CsNa2Be6(BO3)5 in C2 by DFT-r2SCAN => optical permittivity ε_opt 2.41, frequency of the softest optical mode at the Brillouin-zone center 45 cm^-1, maximum phonon frequency ω_max at Γ (with NAC) 1479 cm^-1, average polar-mode frequency ⟨ω⟩ 82 cm^-1
Al2WO6 in P-31m, temperature: 300, grain: 20, mass of: W, mass: 27.0 by Boltzmann equation in r²SCAN, with W's mass set to 27 => mean phonon thermal conductivity κ_ph for 20 nm grains at room temperature from the Boltzmann transport equation with r2SCAN force constants and an altered mass for one atomic species 12.61 W/(m K)